DFT results

Crystal & Symmetry & Case & Theory & Remark & Result \\
\hline
SiO$_{2}$(101) (α-cristobalite, 4.9 single silanols/nm²) & - & band of the O-H stretch of weakly hydrogen-bonded OH bonded to Si (the 2nd highest in wavenumber of 3 such; 2 modes per cell) at the reacting site after the step O-H* + HfCp2Cl2 → O-Hf(C5H5)2Cl* + HCl, 1.6 nm² surface cell & PBEsol & not checked against measurements; the product may have lower forms & infrared intensity (per cell, field normal to the surface) 16 km/mol \\
argutite (GeO$_{2}$) & - & Cd$_{\mathrm{Ge}}$ center, charge -1, spin 1/2, about D2h symmetry & HSE06 & - & net spin on all the Cd atoms 0.19 electrons; net spin on all the Ge atoms -0.01 electrons; net spin on all the O atoms 0.82 electrons \\
CH3CH(CH3)NCCH3 adsorbed on Co/Si-terminated CoSi2(110) & - & - & r2SCAN+rVV10//rev-vdW-DF2 & the same calculation in rev-vdW-DF2 missed its lab check & formation energy (against CH4(g), NH3(g) and H2(g)) 3.43 eV \\
substitutional indium (In_Hf) near the interface in an amorphous HfO$_{2}$-on-InGaZn$_{4}$O$_{7}$ stack, both layers amorphous & - & d = 2.6 Å from interface 1 into a-HfO$_{2}$, local coordination 7 × O & HSE06 & one site in one model; a metastable level; includes a wider rearrangement of the stack; this method missed its lab check; includes rebonding & vertical level above valence band of amorphous InGaZn4O7 (charge 0 to -1) 3.04 eV; relaxation energy after the vertical transition (charge 0 to -1) 1.74 eV; mass-weighted displacement ΔQ between the charge states (0/-1) 9.4 amu^½ Å \\
MgZnO2 (Pmc21) with Nb on 3.12% of the Mg sites (6.6×10²⁰ cm⁻³) & - & ordered alloy, periodic array of neutral dopants, at the undoped r2SCAN lattice, no spin-orbit coupling & r²SCAN & the same calculation in HSE06 missed its lab check & Fermi level above the valence band edge 3.377 eV; rise of the absorption edge 0.724 eV; optical effective mass of the electrons 0.443 m_e; unscreened plasma energy 1.44 eV \\
wurtzite GaN & P63mc & P on N's site next to interstitial Be, charge +1, spin 1/2, about Cs symmetry, nucleus: N with 4 Ga at 1.93 to 1.95 Å, 2.89 Å from the atom with the most spin & HSE06 & this charge is never the stable one & isotropic ¹⁴N hyperfine coupling a 46.5 MHz; axial ¹⁴N hyperfine coupling b (A∥ = a + 2b) 3.05 MHz; quadrupole coupling eQVzz/h of ¹⁴N -0.22 MHz; field-gradient asymmetry η 0.74; net spin on the atom (in its Voronoi cell) 0.073 electrons; net s spin on the atom (in its PAW sphere) 0.015 electrons \\
Ni$_{2}$Si & Pnma & Cl at a vacancy trap on the Si sublattice, Cl at a site neighboring 9 Ni & r²SCAN & not checked against measurements; the small cell strains the interstitial, raising its energy & binding energy of interstitial Cl to the vacancy (positive if they attract, without zero-point energy) 4.34 eV; binding energy of interstitial Cl to the vacancy (positive if they attract, with zero-point energy) 4.35 eV \\
amorphous Ga-Zn mixed oxide with a molar Ga-to-Zn ratio of 5:1 & - & O atom (neighbours Ga at 1.91 Å (which has 4 O), Zn at 2.03 Å (4 O), Ga at 2.13 Å (5 O), Ga at 2.21 Å (5 O); 3.1 Å from the defect) at an O vacancy (charge +2; the missing O was bonded to 2 Ga and 1 Zn; nearest metals Zn at 2.2 Å, Ga at 2.4 Å, Ga at 2.9 Å, Zn at 3.3 Å and Ga at 3.3 Å) & r2SCAN with a full core hole & such values missed their lab check; a learned potential made the glass; includes a lasting rearrangement of the glass & shift of the onset of the O K-edge absorption (relative to the same atom without the defect) -0.06 eV; shift of the centroid of the O K-edge absorption (relative to the same atom without the defect) -0.24 eV \\
isolated Ni adatom on Au(100) & - & - & transition-state theory on r2SCAN+rVV10 & this method missed its lab check on barriers; the prefactor is assumed, and may be tenfold off & rate per path of exchange with a surface atom (25 °C) 1.6e+08 s⁻¹; rate per path of exchange with a surface atom (100 °C) 1.2e+09 s⁻¹; rate per path of exchange with a surface atom (250 °C) 1.3e+10 s⁻¹; rate per path of exchange with a surface atom (400 °C) 4.8e+10 s⁻¹ \\
substitutional Co at a site 1.8 Å below the Cu(100) surface & - & - & BEEF-vdW on rescaled rev-vdW-DF2 geometries & the same calculation in rev-vdW-DF2 missed its lab check on pure metals; its moment differs between functionals, so its structure may too; a lower magnetic state may have been missed & substitution energy (Co taken from ferromagnetic solid Co, Cu returned to solid Cu) 0.65 eV \\
amorphous In-Zn mixed oxide with a molar In-to-Zn ratio of 1:3 & - & In atom (bonded to 5 O; to 6 O without the defect; 2.51 Å from the defect) at an O vacancy (charge +2; the missing O was bonded to 2 In and 2 Zn; nearest metals Zn at 2.1 Å, Zn at 2.5 Å, In at 2.5 Å, Zn at 2.9 Å and In at 2.9 Å) & r²SCAN & such values missed their lab check, which had only other elements; a learned potential made the glass; includes a lasting rearrangement of the glass & quadrupole coupling C_Q of ¹¹⁵In -220 MHz; field-gradient asymmetry η 0.89 \\
monoanion [Ta(C$_{6}$H$_{5}$O)(OH)$_{5}$]⁻ in water solution & - & octahedral, singlet, ligand bound by 1 phenolic O; ligand, in any protonation state: phenolate & B3LYP-D4/C-PCM with 12 explicit outer waters & - & mean bond length from Ta to the ligand's phenolic O 2.072 Å; mean bond length from Ta to hydroxide 1.991 Å; number of hydrogen bonds donated to the outer waters 5; number of hydrogen bonds accepted from the outer waters 5 \\
RuO$_{4}$(ads) → RuO$_{3}$(ads) + O(ads) on RuAl(110) with mixed Al/Ru termination & - & - & harmonic transition-state theory on RPBE//rev-vdW-DF2 & it probably has a faster way to split; further bonds break past the saddle & log10 of the forward rate constant in s⁻¹ (200 °C) 11.0; log10 of the forward rate constant in s⁻¹ (300 °C) 11.4; log10 of the forward rate constant in s⁻¹ (400 °C) 11.8; log10 of the backward rate constant in s⁻¹ (300 °C, per site at unit coverages) 6.3; log10 of the reaction probability per collision from the gas (300 °C) 0.0 \\
aqueous Ti-O scission with Cl⁻ as the etching species (Ti(OH)$_{3}$-OTi(OH)$_{3}$ cluster for TiO$_{2}$) & - & explicit solvation by 3 further H2O, 1 mol dm⁻³ etchant, mechanism in which the metal first coordinates the new ligand & ωB97M-V/SMD//B3LYP-D4 & this method missed its lab check; the metal has fewer neighbors than in many solids, so may react far more easily than its film; the metal may hold too few waters; ωB97M-V's barriers on metals are below measured ones; forms with a further bridge, which can be much lower, were left out & gas-phase electronic part of the Gibbs energy barrier at 25 °C 102.5 kJ/mol; continuum solvation part of the Gibbs energy barrier at 25 °C -65.6 kJ/mol; zero-point part of the Gibbs energy barrier at 25 °C 7.0 kJ/mol; thermal enthalpy part of the Gibbs energy barrier at 25 °C -2.2 kJ/mol; entropic (-TΔS) part of the Gibbs energy barrier at 25 °C 6.6 kJ/mol \\
substitutional fluorine impurity (F_O) in amorphous In-Ga-Zn-O of composition In:Ga:Zn = 1:3:6 & - & - & DD-PBE0 & a learned potential made the glass; not checked against measurements; a lower hop is often missed; one hop doesn't show how mobile it is & standard deviation over sites of the lowest single-hop barrier (charge +1, F moves to another place) 0.56 eV \\
In-Ga-Zn oxide (amorphous, 3:1:1 metal atomic ratio) & - & Zn atom (neighbours O at 1.90, 1.91 and 1.94 Å; nearest metal In at 2.97 Å; 3.68 Å from the defect) at interstitial H (charge +1; as a hydroxyl; nearest metals Ga at 2.4 Å, In at 2.6 Å, In at 2.7 Å, Zn at 2.8 Å and In at 3.0 Å) & r2SCAN ΔSCF & not checked against measurements; a learned potential made the glass; without the cell's charged background, about 0.2 eV higher per unit of positive charge & core-level Zn 2p binding-energy shift (relative to its element's mean in the defect-free film) 0.49 eV \\